DFT results

- a single Co adatom at a B step (with a triangular microfacet) of Ni(111): RPBE (remark: the same calculation in r2SCAN+rVV10 missed its lab check on barriers; the adatom is metastable, as it's lower once it enters or rearranges the surface) Ed on the upper terrace (hop mechanism) 0.103 eV, diffusion barrier for hopping along the lower step edge 0.326 eV, energy barrier for an adatom at the upper step edge to hop down to the lower terrace 0.626 eV, step-edge (Ehrlich–Schwoebel) barrier for interlayer hopping, descent saddle minus terrace saddle 0.524 eV, step-edge exchange barrier for downward transport, referenced to the adatom at the upper edge 0.171 eV, excess energy of the exchange-descent transition state over the terrace-diffusion transition state 0.068 eV
- single Mo adatom at an A step (with a square microfacet) of Al(111): RPBE (remark: the same calculation in r2SCAN+rVV10 missed its lab check on barriers; the adatom is metastable, as it's lower once it enters or rearranges the surface) Ed on the upper terrace (hop mechanism) 0.212 eV, diffusion barrier for hopping along the lower step edge 0.540 eV, energy barrier for an adatom at the upper step edge to hop down to the lower terrace 0.986 eV, step-edge (Ehrlich–Schwoebel) barrier for interlayer hopping, descent saddle minus terrace saddle 0.644 eV, step-edge exchange barrier for downward transport, referenced to the adatom at the upper edge 0.004 eV, excess energy of the exchange-descent transition state over the terrace-diffusion transition state -0.338 eV
- a single Ru adatom at an A step (with a square microfacet), with Sb in every third site of its edge, of Ru(0001): PBEsol (remark: the same calculation in r2SCAN+rVV10 missed its lab check on barriers; the adatom is metastable, as it's lower once it enters or rearranges the surface; a lower route may have been missed; functionals disagree on its spin; the added element's arrangement is assumed) Ed on the upper terrace (hop mechanism) 0.750 eV
- a single In adatom at a close-packed step of Au(100): r²SCAN+rVV10 (remark: this method missed its lab check on barriers) Ed on the upper terrace (hop mechanism) 0.443 eV, diffusion barrier for hopping along the lower step edge 0.304 eV, energy barrier for an adatom at the upper step edge to hop down to the lower terrace 0.533 eV, step-edge (Ehrlich–Schwoebel) barrier for interlayer hopping, descent saddle minus terrace saddle 0.142 eV, step-edge exchange barrier for downward transport, referenced to the adatom at the upper edge 0.452 eV, excess energy of the exchange-descent transition state over the terrace-diffusion transition state 0.061 eV
- a single Ti adatom at a B step (with a triangular microfacet) of Pd(111): PBEsol (remark: the same calculation in r2SCAN+rVV10 missed its lab check on barriers; the adatom is metastable, as it's lower once it enters or rearranges the surface; the program warned about an electronic state) Ed on the upper terrace (hop mechanism) 0.138 eV, diffusion barrier for hopping along the lower step edge 0.241 eV, energy barrier for an adatom at the upper step edge to hop down to the lower terrace 1.159 eV, step-edge (Ehrlich–Schwoebel) barrier for interlayer hopping, descent saddle minus terrace saddle 1.021 eV, step-edge exchange barrier for downward transport, referenced to the adatom at the upper edge 0.142 eV, excess energy of the exchange-descent transition state over the terrace-diffusion transition state 0.003 eV
- isolated Pd adatom at a close-packed step edge of Ir(100): PBEsol (remark: the same calculation in r2SCAN+rVV10 missed its lab check on barriers) Ed on the upper terrace (hop mechanism) 0.921 eV, diffusion barrier for hopping along the lower step edge 0.638 eV, energy barrier for an adatom at the upper step edge to hop down to the lower terrace 1.161 eV, step-edge (Ehrlich–Schwoebel) barrier for interlayer hopping, descent saddle minus terrace saddle 0.185 eV
- a single Ni adatom at a close-packed step of Ta(110): RPBE (remark: the same calculation in r2SCAN+rVV10 missed its lab check on barriers) Ed on the upper terrace (hop mechanism) 0.478 eV, diffusion barrier for hopping along the lower step edge 0.457 eV, energy barrier for an adatom at the upper step edge to hop down to the lower terrace 1.031 eV, step-edge (Ehrlich–Schwoebel) barrier for interlayer hopping, descent saddle minus terrace saddle 0.641 eV, step-edge exchange barrier for downward transport, referenced to the adatom at the upper edge 0.904 eV, excess energy of the exchange-descent transition state over the terrace-diffusion transition state 0.514 eV
- single Fe adatom at an A step (with a square microfacet) of Os(0001): PBEsol (remark: the same calculation in r2SCAN+rVV10 missed its lab check on barriers) Ed on the upper terrace (hop mechanism) 0.364 eV, diffusion barrier for hopping along the lower step edge 1.008 eV, energy barrier for an adatom at the upper step edge to hop down to the lower terrace 0.622 eV, step-edge (Ehrlich–Schwoebel) barrier for interlayer hopping, descent saddle minus terrace saddle 0.286 eV